Calculated properties

| formula | space group | system | method | remark | result |
|---|---|---|---|---|---|
| monoclinic Cd₂Al₃GaTe₈ | C2 | - | DFT-PBEsol | - | calculated band-gap energy 1.39 eV |
| orthorhombic Cd₂SnCuO₄ | Imm2 | - | DFT-r2SCAN | - | V/N 15.7 Å³/atom |
| tetragonal LiZr₂Mo | P4/mmm | - | DFT-PBEsol | doubtful: it relaxed to a cell whose proportions differ from the given one's by over 8% | formation energy 0.11 eV/atom |
| triclinic C₆H₆N₄O₂ | P1̄ | +2% biaxial (100) strain at constant perpendicular cell length | HSE06+D3(BJ) | - | calculated Eg (direct) 4.016 eV |
| orthorhombic CS₂ | Pbcn | pressurized to 2 GPa | r2SCAN+D3(BJ) | - | V/N 22.0 Å³/atom |
| rhombohedral Nb₂Os₃Co | R3̄m | - | MACE-MPA-0 (machine-learned potential) | - | G_VRH 82.15 GPa; Hill Young's modulus EH 225.2 GPa; elastic modulus C11 450.9 GPa; elastic modulus C12 265.6 GPa; elastic modulus C13 204.9 GPa; elastic modulus C33 385.1 GPa |
| orthorhombic Mo₄Ir₂PtAg | Pmm2 | +2.25% biaxial (001) strain at constant perpendicular cell length | SevenNet-0 (machine-learned potential) | - | E_strain 26.34 meV atom⁻¹; average in-plane stress (tensile positive) 11.38 GPa |
| trigonal CoNiCu | P3m1 | - | PBEsol+DMFT | - | calculated band-gap energy 0.00 eV |
| monoclinic PdSe₂ | - | - | HSE06+D3(BJ) | - | incompressibility 68 GPa |
| rhombohedral Al₇As₄Sb₃ | R3 | - | PBEsol0 | - | V/N 24.9 Å³/atom |
| tetragonal CoAu₅ | P4/mmm | - | EAM (force field) | without LO-TO splitting | highest Γ-point phonon frequency 202 1/cm |
| trigonal IrAgCu₂Al₄ | P3m1 | - | optB88-vdW | - | DOS near EF (about ±0.2 eV) 0.230 states/eV per atom |